Calculated properties

- gaseous COS⁺, doublet, cation of: carbonyl sulfide: ωB97X-D3(BJ) stockholder (Hirshfeld) charge on C 0.36 e, stockholder (Hirshfeld) charge on O 0.09 e, stockholder (Hirshfeld) charge on S 0.56 e, Hirshfeld ρ_s(C) 0.03, Hirshfeld ρ_s(O) 0.15, Hirshfeld ρ_s(S) 0.82
- C (Fd-3m), slip by 1/2[1-10] on (111), in the shuffle set, under 3% compressive strain along the plane's normal, counting the work against that constant stress: DFT-r2SCAN slip vector magnitude 2.517 angstrom
- In-substituted 4H-SiC (P63mc, 6.25% of Si atoms replaced, dopant density 3.0×10²¹ cm⁻³), ordered array of neutral impurities on hexagonal (h) sites, 4 nearest-neighbor C, pure host's r2SCAN lattice, local symmetry 3m, spin-orbit coupling neglected: LAK on r2SCAN geometries (remark: not checked against measurements; another form is close in energy, and other methods may prefer it; its carriers are neither clearly free nor bound) spin magnetic moment per dopant atom 0.61 Bohr magnetons, magnetisation projected onto the In atom 0.09 Bohr magnetons, moment carried by the atoms neighbouring indium 0.32 Bohr magnetons
- corundum (aluminum(III) oxide), N interstitial defect: DFT-HSE06 d_NN(N–O) at q = +3 1.41 angstrom, d_NN(N–O) at q = 0 1.36 angstrom, d_NN(N–O) at q = -1 1.48 angstrom
- Ruddlesden-Popper phase Ba2TiO4, stress-free, space group Cmcm, the ideal Ruddlesden-Popper cell's axes a ≤ b: DFT-PBEsol (remark: not checked against measurements; functionals give different space groups) mean angle subtended at a shared anion by adjacent octahedral cations 177.3 degrees, maximum deviation of the cell angles from 90° 0.1 degrees
- reaction TiCl4* + Si* → TiCl3* + SiCl* on Si-terminated C54-TiSi2(111): harmonic transition-state theory on r2SCAN+rVV10//rev-vdW-DF2 (remark: the same calculation in rev-vdW-DF2 missed its lab check on barriers) common logarithm of the rate constant of the back reaction in s⁻¹ per site, at 300 °C and unit coverages 6.6
- reaction NiCl2* + SiI3* → NiCl* + SiClI3* on Ni-terminated δ-Ni2Si(100) (axes b < a < c): optB88-vdW//rev-vdW-DF2 (remark: the same calculation in rev-vdW-DF2 missed its lab check; the path may rise further; only an estimate, as no saddle converged; further bonds break past the saddle; the top lies below the separated reactants or products) transition-state energy relative to the separately adsorbed reactants 1.02 eV
- reactant complex of the gas-phase oxygen transfer Ru(C6H6) + N2O → RuO(C6H6) + N2, triplet multiplicity: ωB97M-V//ωB97X-D3(BJ) (ωB97X-V for some structures) (remark: not checked against measurements) H(298 K) − ΣH(free reactants, 298 K) -73.4 kJ/mol
- gas-phase SiH2Cl2 activation by RhH(CO)3 through oxidative addition to yield RhH2(SiHCl2)(CO)3: collision-limit rate theory on r2SCAN-D4//ωB97X-D3(BJ) (remark: the same calculation in ωB97M-V missed its lab check on rates; no saddle was found, and the real rate may be far lower; may be far slower at low pressure) log10 k_∞ at 100 °C (upper limit, k_∞ in cm³ molecule⁻¹ s⁻¹) -9.6, log10 k_∞ at 200 °C (upper limit, k_∞ in cm³ molecule⁻¹ s⁻¹) -9.5, log10 k_∞ at 300 °C (upper limit, k_∞ in cm³ molecule⁻¹ s⁻¹) -9.5, log10 k_∞ at 400 °C (upper limit, k_∞ in cm³ molecule⁻¹ s⁻¹) -9.6
- transition state of the gas-phase ligand exchange Ru(CH3)Cp(CO)2 + AlH3 → RuH(CH3)(CO)2 + AlH2Cp, singlet PES, step 2/2: ωB97X-D3(BJ) length of the Ru–C bond that is cleaved in the reaction 3.23 angstrom, ruthenium-carbon bond order from Mayer analysis for the bond that the reaction breaks 0.03, length of the Al–H bond that is cleaved in the reaction 2.00 angstrom, aluminum-hydrogen bond order from Mayer analysis for the bond that the reaction breaks 0.22, Ru–H separation for the bond created by the reaction 1.62 angstrom, Mayer bond order of the Ru–H bond formed in the reaction 0.68
- isolated neutral Si–Hg atom pair, lowest electronic state obtained, classical binary collision, repulsive part of the potential only, energy in the centre-of-mass frame: scalar-relativistic Hartree-Fock (remark: not checked against measurements) elastic momentum-transfer cross section Q_m at 100 eV 4.14 Å², elastic momentum-transfer cross section Q_m at 300 eV 2.58 Å², elastic momentum-transfer cross section Q_m at 1000 eV 1.35 Å², elastic momentum-transfer cross section Q_m at 3000 eV 0.680 Å²
- *SiHI3 → *SiHI2 + *I on the Ni/Si-terminated NiSi(111) facet: RPBE//rev-vdW-DF2 (remark: the saddle is mainly another motion than the bond's breaking; further bonds break past the saddle; the reactant is unbound in this method, so this means little) activation barrier relative to the adsorbed reactant 0.19 eV